Crystal; Symmetry; Case; Functional; Result
FeRuO4; I41md; -; r2SCAN; net magnetic moment μ 0.00 μB per atom
Cu3 K1 Pd2; P6/mmm, no. 191; -; r2SCAN; "rigidity modulus 41 GPa; Young's modulus of elasticity 106 GPa"
Y2Fe2Al; Immm; -; r2SCAN; "rigidity modulus 36 GPa; Young's modulus of elasticity 91 GPa"
As1 B2 P1; I-42d, no. 122; -; r2SCAN+rVV10; net magnetic moment μ 0.00 μB per atom
Al2 B2 Mn3 Re3 Y2; Cm, no. 8; -; r2SCAN; bulk modulus B 132 GPa
Cr2 Ir3 Mn2 Pt1(001) slab; Pmm2, no. 25; -; r2SCAN; γ_surf 1.84 J m⁻²
Co1 Cu1 O2; P42/mmc, no. 131; -; r2SCAN+U; "rigidity modulus 28 GPa; Young's modulus of elasticity 78 GPa"
copper(III) fluoride; R-3c, no. 167; -; r2SCAN+U+rVV10; "rigidity modulus 51 GPa; Young's modulus of elasticity 120 GPa"
As2 Mn5 Pt1; P-4m2, no. 115; -; r2SCAN+rVV10; "stabilisation energy of non-collinear magnetic order with respect to the lowest-energy collinear order 0.0 meV per magnetic atom; non-collinear energy gain ΔE at fixed cell and atomic positions 0.0 meV per magnetic atom; energy gain of noncoplanar order over the lowest coplanar or collinear state 0.0 meV per magnetic atom; E(trial's own order) − E(lowest order found, collinear or not) 0.0 meV per magnetic atom; net magnetic moment per magnetic atom with unconstrained spin directions 0.00 Bohr magnetons; μ₀M (noncollinearity allowed) 0.00 T"
SmAlSF4; P-1; -; r2SCAN+rVV10; average volume per atom 14.5 Å3/atom
Be1 N2 W1; P63mc, no. 186; -; r2SCAN; average volume per atom 8.9 Å3/atom
As4 Cd1 Ge1 In2; I-42m, no. 121; start: HSE06; G0W0@HSE06 with spin-orbit coupling; "G₀W₀ margin of the topological class 0.46 eV; signed inversion gap at the G0W0 level (negative when bands are inverted) 0.46 eV"
Hg2SnSe2; R-3m; -; r2SCAN+rVV10, from the Fermi surface; average unscreened plasma frequency 4.89 eV
Ba3 Pb2 Sr2 Te4; R-3m, no. 166; -; HSE06 with spin-orbit coupling; calculated band-gap energy 0.26 eV
diphosphorus pentasulfide; C2, no. 5; -; TASK; calculated min. direct gap minus Eg (TASK mGGA) 0.24 eV
N6 Ta3 Ti1; F222, no. 22; -; r2SCAN; ΔEf -1.27 eV atom⁻¹
Cr2Cu5Ga3; P4/nmm; -; r2SCAN; "ρ_calc 8.08 g/cm3; cohesive energy (E_coh) 3.57 eV atom⁻¹; DOS at EF 0.283 per eV per atom"
Hf6 Mn11 Nb2; R-3m, no. 166; -; r2SCAN; "rigidity modulus 86 GPa; Young's modulus of elasticity 200 GPa"
Ca5 La2 O6; R-3m, no. 166; -; r2SCAN0; "calculated minimum direct band gap 0.81 eV; ρ_calc 4.52 g/cm3; formation energy with respect to competing phases 84 meV atom⁻¹"
Ca3MgFe4(CO3)10; P1; -; r2SCAN+U; "ρ_calc 3.08 g/cm3; formation energy with respect to competing phases 18 meV atom⁻¹"
F7 Ga1 Ge1; P21/c, no. 14; -; r2SCAN+rVV10; average volume per atom 11.2 Å3/atom
Al1 Mo3 N5; P21, no. 4; non-spin-polarized; r2SCAN; average volume per atom 10.2 Å3/atom
TiRuS3; P-31c; -; r2SCAN+rVV10; average volume per atom 16.4 Å3/atom
Cs4MnFe3O8; P42/m; -; HSE06; "maximum local moment m_max 3.73 Bohr magnetons; net magnetization 0.04 T; lowest energy among non-FM spin configurations, referenced to FM -210 meV per magnetic atom"